amorphous InGaZnO4 of low density (5.53 g/cm³), O atom (bonded to 1 In and 3 Zn; 3.92 Å from the defect) at an O vacancy (charge +2; the missing O was bonded to 1 Ga and 2 Zn; nearest metals Zn at 2.2 Å, Ga at 2.3 Å, Zn at 2.5 Å, Zn at 3.1 Å and Ga at 3.7 Å)
functional: HSE06 on r²SCAN geometries
remark: such values missed their lab check; a learned potential made the glass
¹⁷O quadrupolar coupling constant C_Q: 1.82 MHz